First-principles data

Crystal	Symmetry	System	Method	Remark	Result
CaWO4	I41/a	Ru substituting for Ca, 1 in 8	HISS	-	theoretical widest gap in the density of states around EF 3.975 eV; theoretical HOMO-LUMO gap 3.975 eV; total spin magnetic moment of the cell 4 μ_B; maximum local spin moment 3.344 μ_B
SnPbMg2Se4	#25	neutral point defect v(Se) (site 3 of 4), simulation box of 32 atoms	PBEsol0	-	theoretical widest gap in the density of states around EF 0.954 eV; theoretical HOMO-LUMO gap 0.954 eV
SnMgP2O8	#12	point defect Si(P), 1 out of 6	r2SCAN+D3(BJ)	-	theoretical widest gap in the density of states around EF 3.089 eV; theoretical HOMO-LUMO gap 0.846 eV
Sn2AgScSe4	#10	neutral point defect Sc(Sn) (site 2 of 2), simulation box of 32 atoms	HSE	-	theoretical widest gap in the density of states around EF 1.000 eV; theoretical HOMO-LUMO gap 0.000 eV
GaIn2Se3	#12	point defect Pb(Ga), 1 out of 6	DFT-LDA	-	theoretical widest gap in the density of states around EF 0.371 eV; theoretical HOMO-LUMO gap 0.000 eV
HfZr3S4Se4	P3	-	DD-RSH-CAM	-	theoretical widest gap in the density of states around EF 1.395 eV; theoretical HOMO-LUMO gap 1.395 eV
SnLa2I2	#164	neutral point defect v(Sn), simulation box of 35 atoms	HSE06+D3(BJ)	doubtful	theoretical widest gap in the density of states around EF 0.288 eV
CdHgZnS3	Pmm2	neutral Zn-on-S antisite (next to 1 Cd, 2 Hg and 1 Zn), 24-atom cell	HISS	-	theoretical widest gap in the density of states around EF 1.158 eV